TaWSSe3 (P3m1), neutral Ta vacancy defect (next to 6 Se), relative to the pure elements, supercell of 36 atoms
functional: MACE-MPA-0 (machine-learned potential)
remark: doubtful: it includes the strain energy of another functional's geometry
formation enthalpy: 3.73 eV

V2Se3, neutral Se vacancy defect (site 3 of 3) in a sheet, V-rich environment, 30 atoms per supercell
functional: DFT (LDA)
remark: doubtful: it includes the strain energy of another functional's geometry
formation enthalpy: 0.96 eV

Nb2W3Mo2 (R-3m), neutral Nb vacancy defect, relative to the pure elements, supercell of 28 atoms
functional: r2SCAN-L
remark: doubtful: it includes the strain energy of another functional's geometry
formation enthalpy: 3.73 eV

In7AlAs5Sb3 (Pm), neutral In vacancy defect (site 7 of 7), relative to the pure elements, supercell of 32 atoms
functional: hybrid DFT (HSE06)
remark: doubtful: it includes the strain energy of another functional's geometry
formation enthalpy: 2.98 eV

CoAl3 (Cmcm), neutral Al-on-Co antisite, Al-rich environment, 24 atoms per supercell
functional: MS1
remark: doubtful: it includes the strain energy of another functional's geometry
formation enthalpy: 1.00 eV

Ag2MnCl5 (P1), neutral Mn-on-Ag antisite (4-fold site), relative to the pure elements, supercell of 32 atoms
functional: DFT (r2SCAN)
remark: doubtful: it includes the strain energy of another functional's geometry
formation enthalpy: -2.72 eV

In2Al2N3P (Pm), neutral P vacancy (next to 1 Al and 3 In), 32-atom cell, from the pure elements
functional: DFT-PBEsol
formation enthalpy: 0.05 eV

La4SbN2 (P21/m), neutral Sb vacancy, 28-atom cell, from the pure elements
functional: TM
remark: doubtful: it includes the strain energy of another functional's geometry
formation enthalpy: 3.58 eV

Cs2WClBr5 (I4mm), neutral W-on-Br antisite (site 1 of 2), relative to the pure elements, supercell of 36 atoms
functional: optPBE-vdW
remark: doubtful: it includes the strain energy of another functional's geometry
formation enthalpy: 6.77 eV

Sc6Sb2P (P-62m), neutral Sc self-interstitial, relative to the pure elements, supercell of 27 atoms
functional: WC
remark: doubtful: it includes the strain energy of another functional's geometry
formation enthalpy: 2.84 eV

TiVC (I-4m2), neutral C vacancy defect (next to 2 Ti and 4 V), relative to the pure elements, supercell of 30 atoms
functional: DFT (LDA)
remark: doubtful: it includes the strain energy of another functional's geometry
formation enthalpy: 2.86 eV

ScRh6As4 (P-6m2), neutral Rh vacancy defect (11-fold site), relative to the pure elements, supercell of 33 atoms
functional: rev-vdW-DF2
remark: doubtful: it includes the strain energy of another functional's geometry
formation enthalpy: 0.29 eV